DFT results

Q: What does r²SCAN+U give for a (001)-oriented surface of β′-MoO3 (remark: may be polar)?
A: The surface energy per unit area is 1.52 J/m².

Q: What does r²SCANh give for pyrochlore Nb2Hg2O7?
A: The calculated band-gap energy is 1.87 eV.
In the lab, Nb2Hg2O7 (Fd-3m) shows a band gap of 1.8 eV (n-type electrode).

Task: estimate the Boltzmann transport at a constant relaxation time (r²SCAN's bands fitted to HSE06's, with spin-orbit coupling) result for Zn4Se3S (R3m) (temperature: 600, bands: hse06, doping: 19).
Answer: S (ne = 10¹⁹ cm⁻³, T = 600 K, constant τ) -165 μV K⁻¹, conductivity effective mass m*c for 10¹⁹ cm⁻³ n-type doping at 600 K 0.18 m_e, electron Fermi-surface complexity factor (carrier density 10¹⁹ cm⁻³, T = 600 K) 0.9, n-type PF_max (600 K, τ = 10 fs) 4.3 μW/(cm K²), n-type PF_max (best axis, 600 K, τ = 10 fs) 4.4 μW/(cm K²) and n-type power factor anisotropy at 600 K (best-axis peak over worst-axis value at the same doping) 1.0

Q: What does r²SCAN give for a (10-11)-oriented surface of Be2Hf (P6/mmm, No. 191)?
A: The electron work function is 3.92 eV.

Q: What does Boltzmann equation in r²SCAN, with Pr's mass set to 209 give for PrAsO4 (I41/amd, No. 141) (temperature: 300, mass of: Pr, mass: 209.0)?
A: The average lattice thermal conductivity at 300 K (BTE, r2SCAN) with the atomic mass of one element changed is 10.50 W/(m K), the largest principal value of the r2SCAN BTE lattice thermal conductivity tensor at 300 K with the mass of one element artificially altered is 12.49 W/(m K), the lattice thermal conductivity along the least conductive direction at 300 K (BTE, r2SCAN, one element's atomic mass modified) is 9.50 W/(m K), the r2SCAN-BTE phonon thermal conductivity anisotropy factor (highest/lowest direction) at 300 K after changing the atomic mass of one element is 1.31, the κ_lat (avg., isotopically pure, 300 K, r2SCAN-BTE, mass of one element modified) is 10.51 W/(m K) and the average phonon linewidth-to-frequency ratio at 300 K from the r2SCAN Boltzmann transport equation with the mass of one element modified is 1.40 %.

Q: What does Meep, on r²SCAN+U with the gap of HSE06 give for orthorhombic CrSmO3?
A: The wire-grid extinction ratio (ER) at λ = 193 nm is 21.5 dB and the wire-grid transmission for the passed polarisation at 193 nm is 26 %.

Task: estimate the GGA-PBEsol result for IrZrLa (P4/nmm, No. 129).
Answer: net spin moment 0.00 Bohr magnetons per atom

Q: What does r²SCAN give for NiYGe (Pnma, No. 62)?
A: The net spin moment is 0.00 Bohr magnetons per atom.